Calculated properties

With PBEsol ΔSCF on r²SCAN+rVV10 geometries, we obtain for a surface Mo atom (bonded to 2 O and 10 Mo, and to Zn of the adsorbate; 1.1 Å below the adsorbate-free surface's top heavy atom) beside reacted ZnEt2 (split into C2H5Zn (on Mo) and C2H5 (on Mo)) on Mo(110)-(2×1) with 0.5 ML of O in threefold hollow sites (adsorption density 0.89 nm⁻²) (remark: its lab check passed, but had no case like this; other products may be lower) a Mo 3d5/2 core-electron binding energy (CEBE) from EF on a scale anchored to one measured line of 228.18 eV and a ΔBE(Mo 3d5/2) vs. the substrate peak of 0.28 eV.